Calculated properties

Task: estimate the transition-state theory on HSE06-D3(BJ)//r2SCAN+rVV10 result for the reaction O-H* + AlMe2(OiPr) → O-AlMe(OiPr)* + CH4 (AlMe2(OiPr) = isopropoxodimethylaluminium) at a full inhibitor layer of (dimethylamino)trimethylsilane (bound by SiMe3(NMe2) + H* → SiC3H9* + C2H7N; 2.8 per nm²), less one molecule per cell, on amorphous SiO2 with 4.1 OH per nm² (1.45 nm² cell, gas at 10 Pa) (remark: not checked against measurements; an unconfirmed saddle; one patch of a glass that a learned potential made; the slab has a lower form; with estimated vibrations).
Answer: common logarithm of the forward reaction rate coefficient (per second, from the adsorbed state) at 250 °C 6.4

Q: What does transition-state theory on rev-vdW-DF2//r2SCAN+rVV10 give for the reaction Hf(NEtMe)4 → Hf(NEtMe)3* + NEtMe* (Hf(NEtMe)4 = tetrakis(ethylmethylamido)hafnium) at a full inhibitor layer of butylphosphonic acid (bound by BuPO3H2 → PC4H10O3* + ½ H2; 5.4 per nm²), less one molecule per cell, on W (110), bare (surface cell area 1.48 nm², p = 10 Pa) (remark: not checked against measurements; a surface atom is drawn up, over an unknown barrier; from a constrained structure, not a true saddle; its electronic state is in doubt; the inhibitors move aside, over an unknown barrier; the reference layer relaxed to a lower form; with estimated vibrations)?
A: The common logarithm of the forward reaction rate coefficient (per second, from the adsorbed state) at 250 °C is -105.4.

Task: estimate the transition-state theory on optB88-vdW//r2SCAN+rVV10 result for the reaction HfCl4 → HfCl3* + Cl* at a full inhibitor layer of acetylacetone (enol) (bound by Hacac → C5H7O2* + ½ H2; 2.5 per nm²), less one molecule per cell, on Ru (0001), bare (surface cell area 1.57 nm², p = 10 Pa) (remark: not checked against measurements; with estimated vibrations).
Answer: common logarithm of the forward reaction rate coefficient (per second, from the adsorbed state) at 250 °C 11.3, log10 of the back-reaction rate constant in s⁻¹ at 250 °C 5.7 and log10 γ (γ = reaction probability per collision) at 250 °C 0.0

Q: What does transition-state theory on rev-vdW-DF2//r2SCAN+rVV10 give for the reaction GaCl3 → GaCl2* + Cl* at a full inhibitor layer of butanethiol (bound by BuSH → C4H9S* + ½ H2; 5.9 per nm²) on bare Mo(110) (1.54 nm² cell, gas at 10 Pa) (remark: not checked against measurements; from a constrained structure, not a true saddle; other bonds change too; the inhibitors move aside, over an unknown barrier; the top may be a constrained point on the way into the layer; with estimated vibrations)?
A: The common logarithm of the forward reaction rate coefficient (per second, from the adsorbed state) at 250 °C is -4.4.

Task: estimate the transition-state theory on rev-vdW-DF2//r2SCAN+rVV10 result for the reaction HfCp(NMe2)3 → Hf(C5H5)(NMe2)2* + NMe2* (HfCp(NMe2)3 = (cyclopentadienyl)tris(dimethylamido)hafnium) at a full inhibitor layer of butylamine (bound by BuNH2 → C4H10N* + ½ H2; 6.1 per nm²), less one molecule per cell, on Cu (111), bare (surface cell area 1.48 nm², p = 10 Pa) (remark: not checked against measurements; a surface atom is drawn up, over an unknown barrier; from a constrained structure, not a true saddle; its electronic state is in doubt; with estimated vibrations).
Answer: common logarithm of the forward reaction rate coefficient (per second, from the adsorbed state) at 250 °C -33.0

Task: estimate the transition-state theory on ωB97M-V//r2SCAN+rVV10 result for the reaction N-H* + APTES → N-Si(OEt)2(C3H8N)* + EtOH (APTES = (3-aminopropyl)triethoxysilane) on a-Si3N4 with 4.3 NH2/nm² and 4.3 NH/nm² (surface cell area 1.16 nm², p = 10 Pa) (remark: r2SCAN+rVV10 missed its lab check on sticking probabilities; a higher saddle may lie on the way; crowded by its periodic images; its edge-sharing tetrahedra may be unusually reactive; one patch of a glass that a learned potential made; the slab has a lower form; with estimated vibrations).
Answer: common logarithm of the forward reaction rate coefficient (per second, from the adsorbed state) at 250 °C -1.7

Q: What does transition-state theory on ωB97M-V//r2SCAN+rVV10 give for the reaction O-[C5H13O2Si]* + Hf(MeCp)2Me(OMe) → O-Hf(MeCp)2(OMe)* + [C5H13O2Si]Me* (Hf(MeCp)2Me(OMe) = methoxo(methyl)bis(methylcyclopentadienyl)hafnium) at a full inhibitor layer of trimethoxy(propyl)silane (bound by Si(nPr)(OMe)3 + H* → SiC5H13O2* + CH4O; 2.5 per nm²), less one molecule per cell, on amorphous HfO2 with 6.7 OH per nm² (1.19 nm² cell, gas at 10 Pa) (remark: not checked against measurements; a spectator ligand has slipped on or left its metal; an unconfirmed saddle; one patch of a glass that a learned potential made; with estimated vibrations)?
A: The common logarithm of the forward reaction rate coefficient (per second, from the adsorbed state) at 250 °C is -9.4.

Q: What does transition-state theory on optB88-vdW//r2SCAN+rVV10 give for the reaction [C5H7O2]* + MoCp2H2 → H* + [C5H7O2]MoH(C5H5)2 (MoCp2H2 = bis(cyclopentadienyl)dihydridomolybdenum) at a full inhibitor layer of acetylacetone (enol) (bound by Hacac + OH* → C5H7O2* + H2O; 3.6 per nm²) on amorphous Al2O3 with 7.2 OH per nm² (1.11 nm² cell, gas at 10 Pa) (remark: not checked against measurements; from a constrained structure, not a true saddle; one patch of a glass that a learned potential made; the slab has a lower form; with estimated vibrations)?
A: The common logarithm of the forward reaction rate coefficient (per second, from the adsorbed state) at 250 °C is -70.7.

Task: estimate the transition-state theory on rev-vdW-DF2//r2SCAN+rVV10 result for the reaction Zr(NMe2)4 → Zr(NMe2)3* + NMe2* (with further changes of bonds; Zr(NMe2)4 = tetrakis(dimethylamido)zirconium) on Cu native-oxide surrogate, Cu2O(100) with 5.6 bridging OH per square nanometer (surface cell area 1.43 nm², p = 10 Pa) (remark: this method missed its lab check on sticking probabilities; crowded by its periodic images; includes a rearrangement of the surface; the saddle may be that of another motion; with estimated vibrations).
Answer: common logarithm of the forward reaction rate coefficient (per second, from the adsorbed state) at 250 °C 7.4

Task: estimate the transition-state theory on optB88-vdW//r2SCAN+rVV10 result for the reaction butanal → C4H7O* + H* (as an enolate) on amorphous MoO3 with 4.1 OH per nm² (a model of molybdenum's native oxide) (1.46 nm² cell, gas at 10 Pa) (remark: r2SCAN+rVV10 missed its lab check on sticking probabilities; one patch of a glass that a learned potential made; with estimated vibrations).
Answer: common logarithm of the forward reaction rate coefficient (per second, from the adsorbed state) at 250 °C -1.5

Q: What does transition-state theory on optB88-vdW//r2SCAN+rVV10 give for the reaction Mo(MeCp)(CO)2(NO) → Mo(MeCp)(CO)(NO)* + CO* (Mo(MeCp)(CO)2(NO) = dicarbonyl(methylcyclopentadienyl)(nitrosyl)molybdenum) on pristine (100) surface of TiN (surface cell area 1.16 nm², p = 10 Pa) (remark: r2SCAN+rVV10 missed its lab check on sticking probabilities; with estimated vibrations)?
A: The common logarithm of the forward reaction rate coefficient (per second, from the adsorbed state) at 250 °C is 2.7.